Simulation summary

Calculations on a shorted capacitor of polar (Pca21) Hf0.5Zr0.5O2 (001) between W(110) electrodes (8 cation planes thick, ordered alloy, bcc W strained to fit the film, abrupt single-domain model, polarization counted from cubic fluorite, with Mo in place of all the outermost cations and 1 O added for each outermost cation at its top interface, polarized away from the top interface) with r2SCAN+rVV10 (remark: not checked against measurements) yield a polarisation along the film normal at mid-thickness as a proportion of its bulk value of 97 %.
With r2SCAN+rVV10, we obtain for a wurtzite Al<sub>0.86</sub>B<sub>0.14</sub>N(0001) capacitor with shorted WSi<sub>2</sub>(110) electrodes (8 cation planes thick, ordered alloy with zigzag chains of the rarer cation, tetragonal WSi2 strained to fit the film, single domain) (remark: not checked against measurements; an interface reacted) a polarisation along the film normal at mid-thickness as a proportion of its bulk value of 99 %.
Calculations on a shorted capacitor of polar (Pca21) Hf0.5Zr0.5O2 (001) between N-ended TiN(111) electrodes (8 cation planes thick, ordered alloy, rock-salt TiN strained to fit the film, abrupt single-domain model, polarization counted from cubic fluorite, with 1/2 H added for each outermost cation at its top interface, polarized toward the top interface) with r2SCAN+rVV10 (remark: not checked against measurements; an electrode reconstructed) yield a polarisation along the film normal at mid-thickness as a proportion of its bulk value of 121 %.
With r2SCAN+rVV10, we obtain for a ferroelectric Pca2_1 Hf<sub>0.5</sub>Zr<sub>0.5</sub>O<sub>2</sub>(001) film sandwiched between O-terminated IrO<sub>2</sub>(100) electrodes under short-circuit conditions (8 cation planes thick, ordered alloy, rutile IrO2 strained to fit the film, abrupt single-domain model, polarization counted from cubic fluorite, with 1/2 O added and 1/2 H added for each outermost cation at its top interface, polarized toward the top interface) (remark: not checked against measurements) a polarisation along the film normal at mid-thickness as a proportion of its bulk value of 101 %.